La2Pt7Ga12 in P-6 by r2SCAN => Ga 4s orbital occupancy per atom 1.1, gallium 4s band centre (filled states only, Fermi level at zero) -7.05 eV, Ga 4p orbital occupancy per atom 2.1, gallium 4p band centre (filled states only, Fermi level at zero) -4.18 eV
CaSiN2 (calcium silicon nitride) in Cmce by r2SCAN => Si 3p orbital occupancy per atom 1.1, silicon 3p band centre (filled states only, valence band top at zero) -4.78 eV, N 2p orbital occupancy per atom 4.6, nitrogen 2p band centre (filled states only, valence band top at zero) -3.06 eV
C14H12CaN2O10 in P-1 by r2SCAN+rVV10 => C 2p orbital occupancy per atom 2.6, carbon 2p band centre (filled states only, valence band top at zero) -4.38 eV, O 2p orbital occupancy per atom 4.7, oxygen 2p band centre (filled states only, valence band top at zero) -3.02 eV, N 2p orbital occupancy per atom 1.8, nitrogen 2p band centre (filled states only, valence band top at zero) -7.50 eV
Ba5In5Si in P-6m2 by r2SCAN => Si 3p orbital occupancy per atom 4.0, silicon 3p band centre (filled states only, Fermi level at zero) -0.71 eV
Y4Pd2Cu in R-3m by r2SCAN => Y 4d orbital occupancy per atom 2.0, yttrium 4d band centre (filled states only, Fermi level at zero) -1.97 eV, Pd 4d orbital occupancy per atom 9.2, palladium 4d band centre (filled states only, Fermi level at zero) -3.62 eV, Cu 3d orbital occupancy per atom 9.7, copper 3d band centre (filled states only, Fermi level at zero) -3.13 eV
Ti2WCu in Fm-3m by r2SCAN => Ti 3d orbital occupancy per atom 2.9, titanium 3d band centre (filled states only, Fermi level at zero) -1.82 eV, W 5d orbital occupancy per atom 5.4, tungsten 5d band centre (filled states only, Fermi level at zero) -1.72 eV, Cu 3d orbital occupancy per atom 9.6, copper 3d band centre (filled states only, Fermi level at zero) -3.57 eV
Ce2AmN3 in Immm by r2SCAN => Ce 5d orbital occupancy per atom 1.7, cerium 5d band centre (filled states only, Fermi level at zero) -2.80 eV, Ce 4f orbital occupancy per atom 1.0, cerium 4f band centre (filled states only, Fermi level at zero) -1.24 eV, Am 6d orbital occupancy per atom 1.4, americium 6d band centre (filled states only, Fermi level at zero) -2.65 eV
C13H10O4S2 in P21/m by r2SCAN+rVV10 => C 2p orbital occupancy per atom 2.7, carbon 2p band centre (filled states only, valence band top at zero) -5.01 eV, H 1s orbital occupancy per atom 0.7, hydrogen 1s band centre (filled states only, valence band top at zero) -5.57 eV, O 2p orbital occupancy per atom 4.6, oxygen 2p band centre (filled states only, valence band top at zero) -3.94 eV